Computed values

gas-phase dissociative electron attachment e⁻ + Sc(NEtMe)2(OH) → Sc(NEtMe)(OH) + NEtMe⁻ / ωB97M-V//ωB97X-D3(BJ) (remark: not checked against measurements) / thermodynamic energy threshold E_thr at 0 K: 3.14 eV
gas-phase dissociative electron attachment e⁻ + Fe(dmbd) → Fe⁻ + dmbd, dmbd: 2,3-dimethylbutadiene / CCSD(T)//ωB97X-D3(BJ) (remark: not checked against measurements) / thermodynamic energy threshold E_thr at 0 K: 0.98 eV
the gas-phase ion-pair formation e⁻ + NbF5(NHMe2) → NbF4(NHMe2)⁺ + F⁻ + e⁻ / r²SCAN-D4//ωB97X-D3(BJ) (remark: not checked against measurements) / thermodynamic energy threshold E_thr at 0 K: 9.09 eV
the gas-phase ion-pair formation e⁻ + RhCp(vtms)(CO) → RhCp(vtms)⁻ (rearranged) + CO⁺ + e⁻, vtms: vinyltrimethylsilane / ωB97M-V//ωB97X-D3(BJ) (remark: not checked against measurements) / thermodynamic energy threshold E_thr at 0 K: 14.72 eV
gas-phase ion-pair formation e⁻ + Ti(GeH3)(NMe2)3 → Ti(GeH3)(NMe2)2⁻ + NMe2⁺ (rearranged) + e⁻ / r²SCAN-D4//ωB97X-D3(BJ) (remark: not checked against measurements) / thermodynamic energy threshold E_thr at 0 K: 8.71 eV
gas-phase ion-pair formation e⁻ + BCl2(hmds) → BCl(hmds)⁺ + Cl⁻ + e⁻, hmds: bis(trimethylsilyl)amido / r²SCAN-D4//ωB97X-D3(BJ) (remark: not checked against measurements) / thermodynamic energy threshold E_thr at 0 K: 6.68 eV
e + W(CO)4(THF) → W(CO)4⁻ + THF (dissociative attachment, gas phase), thf: tetrahydrofuran / ωB97M-V//ωB97X-D3(BJ) (remark: not checked against measurements) / thermodynamic energy threshold E_thr at 0 K: -0.30 eV
the gas-phase dissociative electron attachment e⁻ + Co(vtms)(CO)2(NO) → Co(vtms)(CO)2⁻ + NO, vtms: vinyltrimethylsilane / ωB97M-V//ωB97X-D3(BJ) (remark: not checked against measurements; the double hybrid and the other functionals disagree; spin-contaminated) / thermodynamic energy threshold E_thr at 0 K: -0.21 eV
gas-phase Cr(CO)5⁺ production via e⁻ + Cr(CO)5(NH3) → Cr(CO)5⁺ + NH3 + 2e⁻ / r²SCAN-D4//ωB97X-D3(BJ) (remark: not checked against measurements; the double hybrid and the other functionals disagree; a ground state's spin is unsure) / thermodynamic energy threshold E_thr at 0 K: 9.66 eV
gas-phase dissociative electron attachment e⁻ + Mo(CO)5(SMe2) → Mo(CO)5⁻ + Me2S / B2GP-PLYP-D3(BJ)//ωB97X-D3(BJ) (remark: not checked against measurements) / thermodynamic energy threshold E_thr at 0 K: -0.37 eV
gas-phase dissociative ionization e⁻ + AsH(NEt2)2 → As(NEt2)2⁺ + H + 2 e⁻ / B2GP-PLYP-D3(BJ)//ωB97X-D3(BJ) (remark: not checked against measurements) / thermodynamic energy threshold E_thr at 0 K: 8.26 eV
gas-phase dissociative electron attachment e⁻ + Sb(SMe)3 → Sb(SMe)2 + SMe⁻ / B2GP-PLYP-D3(BJ)//ωB97X-D3(BJ) (remark: not checked against measurements) / thermodynamic energy threshold E_thr at 0 K: 0.73 eV
the gas-phase dissociative ionization e⁻ + CoH(iPr-amd) → Co(iPr-amd)⁺ + H + 2 e⁻, iPr-amd: N,N'-diisopropylacetamidinato / PBE0-D3(BJ)//ωB97X-D3(BJ) (remark: not checked against measurements) / thermodynamic energy threshold E_thr at 0 K: 8.77 eV
the gas-phase dissociative electron attachment e⁻ + SiF2(OSiMe3) → SiF2⁻ + OSiMe3 / CCSD(T)//ωB97X-D3(BJ) (remark: not checked against measurements) / thermodynamic energy threshold E_thr at 0 K: 3.51 eV
gas-phase ion-pair formation e⁻ + CoCp(CO)(NMe3) → Co(CO)(NMe3)⁺ + Cp⁻ + e⁻ / r²SCAN-D4//ωB97X-D3(BJ) (remark: not checked against measurements; the double hybrid and the other functionals disagree; a ground state's spin is unsure) / thermodynamic energy threshold E_thr at 0 K: 7.04 eV
the gas-phase dissociative ionization e⁻ + Ti(C5Me5)H3 → TiH3⁺ (rearranged) + C5Me5 + 2 e⁻ / PBE0-D3(BJ)//ωB97X-D3(BJ) (remark: not checked against measurements) / thermodynamic energy threshold E_thr at 0 K: 10.87 eV